Calculations on the aqueous conversion of [Ru(C2H7O7P2)(H2O)5]²⁺ (octahedral, doublet, ligand bound by 1 phosphoryl O, protonated at alcohol O and phosphoryl O ×3) to [Ru(C2H7O7P2)(H2O)4]²⁺ (octahedral, doublet, ligand bound by 1 alcohol OH and 1 phosphoryl O, protonated at coordinated alcohol O and phosphoryl O ×3) (balanced by liquid water; ligand, in any protonation state: 1-hydroxyethane-1,1-diphosphonate) with r²SCAN-D4/SMD//B3LYP-D4 with no outer waters (remark: not checked against measurements) yield a ΔG° at 25 °C of 10.8 kJ/mol.
With ωB97X-D3(BJ), we obtain for the product complex of the gas-phase protolysis Rh(EtCp)(CO)2 + HI → RhI(CO)2 + EtCpH (singlet; EtCpH: 1-ethylcyclopentadiene) a d(Rh–C) for the bond broken by the reaction of 2.32 Å, a Rh-C Mayer bond order (bond broken by the reaction) of 0.71, a d(H–I) for the bond broken by the reaction of 5.28 Å, a H-I Mayer bond order (bond broken by the reaction) of 0.00, a r(Rh–I) for the bond made in the reaction of 2.62 Å and a Mayer bond index of the Rh-I bond that the reaction creates of 0.76.
With transition-state theory on optB88-vdW//r²SCAN+rVV10, we obtain for the reaction Ru(tmm)(CO)3 → C7H5O3Ru* + H* (by C-H scission; Ru(tmm)(CO)3 = tricarbonyl(trimethylenemethane)ruthenium) at a full inhibitor layer of (dimethylamino)trimethylsilane (bound by SiMe3(NMe2) → SiC5H14N* + ½ H2; 2.0 per nm²), less one molecule per cell, on clean W(110) (1.48 nm² supercell, gas pressure 10 Pa) (remark: not checked against measurements; with estimated vibrations) a common logarithm of the forward reaction rate coefficient (per second, from the adsorbed state) at 250 °C of 7.7.
With r²SCAN+rVV10, we obtain for the reaction O-H* + Hf(MeCp)2Me2 → O-Hf(MeCp)2Me* + CH4 (Hf(MeCp)2Me2 = dimethylbis(methylcyclopentadienyl)hafnium) at a full inhibitor layer of (dimethylamino)trimethylsilane (bound by SiMe3(NMe2) + H* → SiC3H9* + C2H7N; 2.5 per nm²) on amorphous HfO2 with 6.7 OH per nm² (1.19 nm² cell) (remark: not checked against measurements; a surface atom is drawn up, over an unknown barrier; an unconfirmed saddle; one patch of a glass that a learned potential made) a transition-state energy relative to the separated reactants of 1.68 eV, a transition-state energy relative to the adsorbed state of 2.42 eV and a shift of the transition-state energy by the inhibitor, inhibited less uninhibited surface, each at its best site of 2.19 eV.
Calculations on the gas-phase dissociative ionization e⁻ + SiMe3(acac) → SiMe3⁺ + acac + 2 e⁻ (acac: acetylacetonato) with PBE0-D3(BJ)//ωB97X-D3(BJ) (remark: not checked against measurements) yield a 0 K thermochemical threshold energy of 10.25 eV.
With LAK on r²SCAN geometries, we obtain for a Zn atom (bonded to 5 O; 3.41 Å from the defect) at interstitial H (charge -1; as H on metal; nearest metals Ga at 1.7 Å, Ga at 1.7 Å, Ga at 2.8 Å, Ga at 3.1 Å and Zn at 3.3 Å) in amorphous indium gallium zinc oxide with an atomic ratio of In:Ga:Zn = 2:1:1 (remark: such values missed their lab check; a learned potential made the glass; usually not the lowest form at this charge) a ⁶⁷Zn quadrupole coupling constant (C_Q) of -39.5 MHz.
With rev-vdW-DF2, we obtain for Ni6 cluster adsorbed on monolayer WSe$_2$ (lowest-energy geometry found, no chemical reaction with the support) (remark: the same calculation in r2SCAN+rVV10 missed its lab check; the program warned about an electronic state) a per-atom atomization energy of the supported cluster, to free atoms and the bare surface of 3.09 eV.
Calculations on t-phase ZrO$_2$ (P42/nmc) with 6.25% La (cation-site basis) and 1.56% compensating O vacancies (O-site basis) (lattice-matched to the polar phase's (111) plane under -1% biaxial strain, own minimum-energy orientation, cation disorder from a single Zr$_{30}$La$_2$O$_{63}$ SQS) with DFT-LDA (remark: not checked against measurements) yield a mean optical dielectric constant of 5.53.
With r²SCAN+rVV10, we obtain for the reaction O-H* + MoO2Cl2 → O-MoO2Cl* + HCl (first ligand exchange) on 4H-SiC(0001), with one OH on each top Si atom (surface cell area 0.98 nm²) (remark: on the hexagonally stacked one of this polytype's two terraces) a zero-point vibrational energy (ZPVE) correction to the barrier height, measured from the adsorbed state of -0.06 eV, a ZPE correction to the apparent activation barrier, measured from the separated reactants of -0.04 eV, a ZPE contribution to the adsorption energy of the precursor state before reaction of 0.02 eV and a ZPE correction to the reaction energy, separated reactants → separated products of -0.13 eV.
With ωB97M-V/SMD//B3LYP-D4, we obtain for TS2 of the aqueous Si(NHSiH$_3$)(OH)$_2$-NHSiH$_3$ + H2O reaction assisted by H$_3$PO$_4$ (Si–N cleavage, cluster model of SiN_x) (3 further explicit waters, etchant at 1 mol/L, associative path; at this point: H transfer) a WBI(Si–N_leaving) of 0.41, an IAO charge on the central Si atom of 1.79 e and an IAO charge q(N) of the leaving atom of -0.94 e.
With r²SCAN + Boltzmann transport with a constant mean free path, we obtain for Mg$_2$Ir$_5$AlB$_2$ (space group No. 127) (DFT-r2SCAN optimised crystal structure) (remark: not checked against measurements) a three-axis-averaged transverse orbital Δρ/ρ(0) at Bℓ = 100 T nm (ℓ the mean free path) of 4.8 %, a three-axis-averaged transverse orbital Δρ/ρ(0) at Bℓ = 1000 T nm (ℓ the mean free path) of 100 %, an orbital magnetoresistance with field parallel to current (average of three axes, B times mean free path = 100 T nm) of 2.7 % and an orbital magnetoresistance with field parallel to current (average of three axes, B times mean free path = 1000 T nm) of 52 %.
Calculations on the H$_{i}$–Zn$_{Al}$ complex in AlN (most stable geometry for each charge state) with HSE06 hybrid DFT (remark: not checked against measurements) yield a (+1/0) level relative to the valence band maximum of 0.09 eV, a ∂(ε(+1/0) − E$_{VBM}$)/∂P of -3 meV/GPa and a shift per unit pressure of the (+1/0) trap depth measured from the conduction band edge, E$_C$ − E$_T$ of 47 meV/GPa.
Calculations on one impact of a neutral 25 eV Cl atom on clean Cu(111) (target at 0 K, bombarded at normal incidence, line of incidence 0.71 and 1.90 Å from two Cu atoms in the top surface plane, depth zero at the highest host atom, negative on the vacuum side) with r²SCAN molecular dynamics (remark: one trajectory, not a mean) yield an E$_{kin}$,slab(t = 176.8 fs) of 8.21 eV.
Calculations on CH3NH adsorbed on Ni/Si-terminated NiSi(111) with rev-vdW-DF2 (remark: this method missed its lab check) yield an E$_{form}$ (ref. CH$_4$(g), NH$_3$(g), H$_2$(g)) of -0.19 eV.
With r²SCAN+rVV10, we obtain for SiMe3(NHSiMe3) adsorbed on bare cubic TaN(100), distorted (associative (non-dissociative) adsorption at 0.65 nm⁻²) (remark: the thin slab distorts; the surface is metastable, as it has a lower form; at best metastable, as a reacted form is lower in r2SCAN+rVV10) an energy cost of deforming the surface to its adsorbed geometry of 0.29 eV, an energy cost of distorting the adsorbate from its free geometry to its adsorbed geometry of 0.64 eV, an adsorbate-slab interaction energy, excluding deformation energies of -2.13 eV and a ΔE$_c$,nl on adsorption (nonlocal dispersion term) of -0.92 eV.
With ωB97M-V//ωB97X-D3(BJ), we obtain for the gas-phase dissociative electron attachment e⁻ + Zr(OtBu)4 → Zr(OtBu)3 + OtBu⁻ (remark: not checked against measurements) a 0 K thermochemical threshold energy of 3.27 eV.
Calculations on the gas-phase reaction TiMe3 → TiMe2 + Me with ωB97M-V//PBE0-D3(BJ) yield a reaction enthalpy for bond cleavage at 298 K of 266.3 kJ/mol, a reaction free energy at 298 K and 1 bar of 224 kJ/mol, a reaction free energy at 500 K and 1 bar of 194 kJ/mol and a reaction free energy at 700 K and 1 bar of 163 kJ/mol.
With LAK on r²SCAN geometries, we obtain for an H atom (of a hydroxyl; nearest O at 0.966 and 2.20 Å; its O has Ga at 1.89 Å (which has 4 O), Zn at 2.19 Å (5 O)) at interstitial H (charge -1; as a hydroxyl; nearest metals Ga at 2.4 Å, Zn at 2.7 Å, Ga at 2.9 Å, In at 3.1 Å and In at 3.2 Å) in amorphous indium gallium zinc oxide with an atomic ratio of In:Ga:Zn = 1:3:2 (remark: such values missed their lab check, which had only other elements; a learned potential made the glass; metals trap two of the electrons, and in HSE06 such forms are almost never as stable as charge +1; includes a lasting rearrangement of the glass) a nuclear quadrupole coupling constant C_Q of ²H of 0.302 MHz and a quadrupolar asymmetry parameter η$_Q$ of 0.04.
Calculations on a neutral C atom interacting with a neutral Br atom in vacuum (lowest-lying electronic state obtained) with scalar-relativistic r²SCAN yield an E(next) − E(lowest) for the electron configurations found at R = 0.2 Å of 0.81 eV, an E(next) − E(lowest) for the electron configurations found at R = 0.25 Å of 0.59 eV, an E(next) − E(lowest) for the electron configurations found at R = 0.3 Å of 0.68 eV, an E(next) − E(lowest) for the electron configurations found at R = 0.35 Å of 0.49 eV, an E(next) − E(lowest) for the electron configurations found at R = 0.4 Å of 0.78 eV and an E(next) − E(lowest) for the electron configurations found at R = 0.5 Å of 0.79 eV.
With HSE06 hybrid DFT, we obtain for interstitial H near the interface of SiO2 on Si0.75Ge0.25(110) strained to Si (0.6 Å into the Si0.75Ge0.25 from interface 2, bonded to 2 Si at charge +1, bonded to 1 Si at charge -1) (remark: one site in one model; this method missed its lab check) an isotropic part of the 29Si hyperfine tensor at the atom with the largest spin, charge state 0 of -247.2 MHz.
Calculations on gaseous Rh(CO)2(NO) (name: dicarbonyl(nitrosyl)rhodium) with ωB97M-V without VV10//ωB97X-D3(BJ) yield a dipole moment of 0.34 D.
With DFT-LDA, we obtain for a 5-layer stack of BN in Ab Ca Ab Ca Ac stacking (stacking listed bottom to top, anions in uppercase) (remark: not checked against measurements; the LDA lacks long-range dispersion) a layer-layer binding energy per vdW interface of 10.24 meV/Å².
Calculations on the band of the Si-Cl stretch of Cl bonded to Si (mixed with the motion of the slab's own bonds; one mode per cell) at the reacting site after the step O-H* + SiH2Cl2 → O-SiH2Cl* + HCl on hydroxylated alpha-Al$_2$O$_3$ (0001) carrying 15.3 × 10¹⁴ bridging OH/cm² (1.4 nm² supercell) with r²SCAN+rVV10 (remark: the product may have lower forms) yield a bond length averaged over the stretching bonds of 2.088 Å and a longitudinal interatomic force constant (Cartesian IFC) of the bond of 11.6 eV/Å².
Calculations on the H$_{i}$–P$_{N}$ complex in GaN (charge 0, spin 1/2, about Cs symmetry, nucleus: Ga with 4 N at 1.95 to 1.97 Å and 1 H at 2.22 Å, 2.22 Å from the atom with the most spin, mean of 2 alike) with DD-PBE0 on HSE06 geometries (remark: this charge is never the stable one) yield a C$_Q$(⁶⁹Ga) of 4.73 MHz and a net unpaired spin inside the atomic Voronoi polyhedron of 0.009 electrons.
With HSE06 hybrid DFT, we obtain for a C dangling bond back-bonded to three Si atoms near the interface of SiO$_2$ on the polar faces of 4H-SiC (model 3) (0.9 Å into the 4H-SiC from its (000-1) carbon-face interface with SiO$_2$ (interface 2)) (remark: one site in one model; this method failed its lab check) a 0/-1 CTL referenced to the 4H-SiC VBM of 1.79 eV.
With rev-vdW-DF2, we obtain for breakdown of SiH$_2$N(CH$_3$)$_2$ already adsorbed on Co/Si-terminated CoSi(100) into N(CH$_3$)$_2$* and SiH$_2$* (remark: not checked against measurements) a reaction energy at infinite separation of the adsorbed species of 0.28 eV.
With r2SCAN meta-GGA, we obtain for an extra Rh atom in amorphous SiO2 (charge 0, mean over cells) (remark: not checked against measurements; a learned potential made the glass) an energy barrier to migrate 10 Å from the most stable site of 1.16 eV.
With ωB97X-D3(BJ), we obtain for gaseous ScOBr⁺ (doublet, cation of: bromooxoscandium) a zero point energy (ZPE) of 0.084 eV.
Calculations on an O atom (bonded to 3 Ga at 1.84 to 1.90 Å) (the higher in coupling of 2 such) in Ga$_2$O$_3$ in the amorphous state (melt-quench model no. 1, without defects) with r2SCAN meta-GGA (remark: such values missed their lab check; a learned potential made the glass) yield a ¹⁷O quadrupole coupling constant (C_Q) of 5.36 MHz and a quadrupolar asymmetry parameter η$_Q$ of 0.07.
Calculations on gaseous Rh(CO)2 (name: dicarbonylrhodium) with ωB97X-D3(BJ) yield a Rh–C interatomic distance (central atom to ligand) of 1.875 Å and an angle C-Rh-C of 100 °.
With scalar-relativistic r²SCAN, we obtain for a neutral As atom interacting with a neutral Ag atom in vacuum (lowest-lying electronic state obtained) an E(next) − E(lowest) for the electron configurations found at R = 0.3 Å of 0.96 eV, an E(next) − E(lowest) for the electron configurations found at R = 0.4 Å of 0.06 eV, an E(next) − E(lowest) for the electron configurations found at R = 1 Å of 0.53 eV, an E(next) − E(lowest) for the electron configurations found at R = 1.1 Å of 0.15 eV, an E(next) − E(lowest) for the electron configurations found at R = 1.2 Å of 0.34 eV and an E(next) − E(lowest) for the electron configurations found at R = 1.3 Å of 0.70 eV.
With r²SCAN-D4//ωB97X-D3(BJ), we obtain for the gas-phase dissociative electron attachment e⁻ + RhCp(N2) → Rh(N2) + Cp⁻ (remark: not checked against measurements; a ground state's spin is unsure) a 0 K thermochemical threshold energy of 1.61 eV.